With HSE06, we obtain for K$_{3}$VO$_{4}$·2H$_{2}$O [I$\bar{4}$2d] a computed band gap of 5.54 eV. Calculations on Cs2Li3F5 [P321] with r2SCAN yield a hole self-trapping energy of 1.42 eV and a depth of the self-trapped hole's level of 4.07 eV. Calculations on NiCuZn [P4mm] with r2SCAN yield a net moment of 0.00 μB/atom. Calculations on V$_{3}$Ge$_{4}$Si$_{2}$ [C222] with r2SCAN yield an energy of formation of -0.21 eV/atom. With r2SCAN, we obtain for Hf3Si7 [Cmcm] an energy of formation of -0.46 eV/atom. With r2SCAN, we obtain for an O$_\text{i}$ center in Rb$_{2}$Li$_{2}$SiO$_{4}$ [P$\bar{1}$] a binding energy of one added O atom of -0.44 eV, a volume that one added O atom takes up of 1.9 Å³ and a change of the cell's net moment with one O atom added of 0.00 μB. Calculations on Ce$_{2}$N$_{2}$Te [I4/mmm] with r²SCAN+rVV10 yield a net moment of 0.00 μB/atom. Calculations on AlGaAs$_{2}$/GaInAs$_{2}$ (cation first, ε = −1% in GaInAs$_{2}$) with PBEsol yield a size of the barrier's strain of 2.60 %. With r2SCAN, we obtain for Cu$_{3}$As [P6$_{3}$/mmc] a density of 8.06 g/cm³, an energy above competing phases of 102 meV/atom, a cohesive energy of 3.54 eV/atom and a states at Fermi level of 0.07 per eV per atom. In the lab, Cu3As (hexagonal) shows a density of 8 g/cm³. Calculations on the Pd epilayer grown at 0.003 monolayers/s on a (100)-oriented Pd substrate at 350 K with PBE yield a terrace barrier of 0.730 eV and a descent barrier of 0.856 eV. Calculations on the (01$\bar{1}$5) surface plane of LiPaO$_{3}$ [R$\bar{3}$m] with r²SCAN+rVV10 yield a surface energy of 0.98 J/m2. With r2SCAN, we obtain for GaZrSbO$_{6}$ [P312] a net moment of 0.00 μB/atom. Calculations on 2H-AlP with DD-r²SCANH yield an excess of the least direct gap over the band gap by DD-r2SCANH of 0.77 eV. Calculations on InSe: monolayer InSe with 2 O added and 1 Se removed, structure 8eee46 with r2SCAN yield an energy from the start of -0.91 eV. With r2SCAN, we obtain for InSnO$_{3}$F [P4$_{2}$/m] a computed band gap of 2.02 eV. With r2SCAN, we obtain for RuIr2Si2 [P-3m1] a volume of 14.0 Å³/atom. Calculations on BaYGa4 [P6/mmm] with PBE yield a density of 5.60 g/cm³, an energy above competing phases of 11 meV/atom, a cohesive energy of 3.33 eV/atom and a states at Fermi level of 0.51 per eV per atom. With HSE06, we obtain for Ba$_{2}$ZnTeO$_{6}$ [Fm$\bar{3}$m] a computed least direct gap of 2.71 eV. Calculations on KAgCl$_{3}$ [R$\bar{3}$c] with PET-MAD corrected by r²SCAN+rVV10, by classical dynamics (remark: an upper limit) yield a log tracer diffusion coefficient of Ag (or its upper limit) at 600 K in the perfect crystal of -8.31 log₁₀ of cm²/s. Calculations on CsRuAs [P4/nmm] with PBE yield a density of 4.72 g/cm³, an energy above competing phases of -36 meV/atom, a cohesive energy of 3.84 eV/atom and a states at Fermi level of 0.58 per eV per atom. With r2SCAN, we obtain for CeIr$_{2}$Zn$_{2}$ [I4/mmm] an energy of formation of -0.50 eV/atom. With r2SCAN, we obtain for ThCuP$_{2}$ [P4/nmm] a volume of 18.4 Å³/atom. With r2SCAN, we obtain for L21 Rh$_{2}$ZrSn a net moment of 0.00 μB/atom. Calculations on TlSmSe2 [R-3m] with r²SCAN+rVV10 yield an energy of formation of -1.59 eV/atom.